Computed values

Formula	Space group	Theory	Remark	Result	observed
LuAu2Sn	No. 225	HSE06	-	theoretical energy band gap 0.0 eV	-
MnCoZn4	Immm	MACE-MPA-0 (machine-learned potential)	-	formation energy 0.0 eV per atom	-
Zn2GaGe	Pmma	GGA-PBEsol	-	formation energy 0.1 eV per atom	-
Zr2SnS4Te2	No. 8	LDA	doubtful: it includes the strain energy of another functional's geometry	formation energy -1.0 eV per atom	-
BaCuAs	No. 109	MACE-MPA-0 (machine-learned potential)	-	lowest optical phonon frequency at Γ (imaginary shown as negative) 60.71 cm⁻¹	-
Hf2ZrGeO8	No. 121	r²SCAN	-	theoretical energy band gap 4.8 eV	-
Mn6Fe3Co2Ni	No. 9	GGA-PBEsol	-	formation energy 0.0 eV per atom	-
calcium pyroniobate (Ca2Nb2O7)	No. 12	HSE06+BSE	-	binding energy of the lowest Q = 0 exciton 1.790 eV; EX (lowest bright state) 4.196 eV; index of refraction at 589 nm (excitons included) 1.932	Ca2Nb2O7 (phase not stated): refractive index 2.16 (single crystal, middle principal value)